Simulation summary

- O vacancy with 2 N in place of 2 O beside it near the interface of amorphous HfO2 on amorphous In3GaZn2O8, in the amorphous HfO2, 0.1 Å away from interface 1: r2SCAN meta-GGA (remark: one site in one model; one charge is only metastable; the glass itself may hold the carrier; the defect moves or rebonds away from this site; a nearby site is lower; a lower state of another sort isn't counted; includes a wider rearrangement of the stack; the same calculation in HSE06 missed its lab check) transition level above valence band of amorphous In3GaZn2O8 (+3/+2) 1.85 eV
- a-Al2O3/a-In3GaZn2O8 interface with a nearby oxygen vacancy, 1.2 Å from interface 1 in a-Al2O3, coordinated by 3 Al: HISS (remark: one site in one model; one charge is only metastable; not converged with the cell's size; a lower structure may be missing; the same calculation in HSE06 missed its lab check) transition level above valence band of amorphous In3GaZn2O8 (+2/+1) 6.22 eV, transition level above valence band of amorphous In3GaZn2O8 (+2/0) 4.86 eV